First-principles data

* N on Se's site beside N on Se's site in the same plane in free-standing monolayer 2H-WSe2: HSE06 (remark: not checked against measurements) formation energy when neutral (from N2 gas and solid Se) 2.97 eV
* Ga on Mo's site in free-standing monolayer 2H-MoS2: HSE06 (remark: not checked against measurements) formation energy when neutral (from solid Ga and bcc Mo) 5.06 eV